formula & symmetry & functional & longitudinal speed of sound in a polycrystal [km/s] & transverse speed of sound in a polycrystal [km/s] & elastic Debye temperature [K] \\
\hline
PdV$_{3}$N & #221 & PET-MAD-S 1.6 (machine-learned potential) & 6.103 & 2.651 & 388.7 \\
ordered SrTe$_{0.25}$S$_{0.75}$ & #221 & DFT (PBEsol) & 4.610 & 2.712 & 290.3 \\
B$_{4}$P$_{2}$AsSb & #25 & DFT (PBEsol) & 8.179 & 5.212 & 716.4 \\
ordered Ta$_{1.5}$Nb$_{0.5}$Ni & #38 & DFT (PBEsol) & 4.680 & 2.204 & 298.7 \\
W$_{2}$ReV$_{3}$P$_{6}$ & #162 & DFT (PBEsol) & 6.853 & 4.098 & 568.2 \\
Au$_{2}$V$_{5}$Zr & #115 & DFT (PBEsol) & 5.141 & 2.538 & 344.0 \\
Cs2SrMgBr6 & Fm-3m & MACE-MPA-0 (machine-learned potential) & 2.971 & 1.608 & 159.6 \\
ordered In$_{0.8}$Al$_{0.2}$As$_{0.4}$P$_{0.6}$ & #44 & DFT (PBEsol) & 4.762 & 2.590 & 292.8 \\
Na3LaAc2Te6 & C2/m & DFT (PBEsol) & 2.909 & 1.646 & 166.8 \\
Zn4PbGeO8 & F-43m & PET-MAD-S 1.6 (machine-learned potential) & 5.634 & 2.543 & 380.6 \\
Au$_{3}$Co & #166 & DFT (PBEsol) & 3.588 & 1.398 & 188.8 \\
MgHfNiZn & F-43m & PET-OMat-S (machine-learned potential) & 4.428 & 2.333 & 308.1 \\
SrMgAuSiGe & C2221 & hybrid DFT (HSE06) & 4.429 & 2.638 & 314.5 \\
LiHfIrGe & F-43m & PET-MAD-S 1.6 (machine-learned potential) & 4.321 & 2.132 & 287.5 \\
BaSr & Pm-3m & PET-OMAD-S (machine-learned potential) & 2.292 & 1.292 & 112.3 \\
Ga$_{4}$ZrLu$_{3}$La$_{2}$ & #21 & DFT (r2SCAN) & 3.845 & 2.173 & 244.6 \\